First-principles data

crystal & system & theory & remark & E − E_V of amorphous Si3N4 for the vertical +3 → +2 transition [eV] & relaxation energy after the vertical transition from charge +3 to +2 [eV] & mass-weighted atomic displacement on charge capture or emission, ΔQ (+3/+2) [amu^½ Å] \\
\hline
near-interface V_N in a SiO2/Si3N4 stack & 6.2 Å deep in the a-Si3N4 layer measured from interface 2, bonded to 3 Si & HSE & one site in one model; a metastable level; the glass itself may hold the carrier; includes a wider rearrangement of the stack; not converged with the cell's size; this method missed its lab check; includes rebonding & 2.51 & 1.82 & 5.9 \\